When the neutral Lu vacancy in LuRhSn (space group #157) (27 atoms per supercell, pure elements as reference) is calculated with DFT (PBEsol), the defect formation energy is 3.62 eV. When Se substituting for S (next to 3 Mo) in WMo3S4Te4 (space group P-6m2) (1 in 16) is calculated with vdW-DF3-opt1, the substitution energy is 0.40 eV. When the (001) surface of CaLa4N4 (space group I4/m) (10.5 Å film) is calculated with DFT (r2SCAN), the surface energy is 0.48 J/m². We ran MACE-MPA-0+D3(BJ) (machine-learned potential) on Ir on the Ti site in ramsdellite O2Ti (space group #62) (1 out of 8) and found that its substitution energy is 7.74 eV. We ran r2SCAN+SOC on I on the Br site (site 2 of 2) in BiBr6InTl2 (space group #146) (1 out of 18) and found that its substitution energy is 0.42 eV. We ran DFT (r2SCAN) on Zn on the Co site (3-fold site) in B6Co21Mn2 (space group #225) (1 out of 21) and found that its density of states within about 0.4 eV of the Fermi level is 0.833 states/eV per atom, its spin polarisation near the Fermi level is -52.93 %, its net spin moment of the cell is 35.85 μB and its largest spin moment on one atom is 3.646 μB. We ran r2SCAN+SOC on the (010) face of MoW (space group #38) (4.4-Å-thick slab) (remark: doubtful) and found that its density of states within about 0.2 eV of the Fermi level is 0.877 states/eV per atom. When the (100) surface of NbTe4 (space group P4/mcc) (19.5 Å film) is calculated with DFT (r2SCAN), the mean distance to the nearest neighbour is 2.892 Å, the distance between the film's outermost nuclei is 17.37 Å and the shortest distance between two atoms is 2.855 Å. We ran DFT (r2SCAN) on the (110) face of La3ScZn4 (space group #123) (9.8-Å-thick slab) and found that its mean distance to the nearest neighbour is 2.994 Å, its distance between the film's outermost nuclei is 8.063 Å and its shortest distance between two atoms is 2.736 Å. We ran r2SCAN+rVV10 on Br on the Te site (site 2 of 7) in Ge2Sb4SeTe7 (space group #6) (1 out of 14) and found that its substitution energy is -0.12 eV. We ran DFT (PBEsol) on the (101) face of B2CoCr2 (space group #127) (6.5-Å-thick slab) (remark: doubtful) and found that its work function is 4.44 eV. We ran HSEsol on a thin (100)-oriented layer of I5In4Rb (~11 Å slab cut parallel to the {310} planes of the cubic parent structure) and found that its calculated smallest direct gap is 2.409 eV.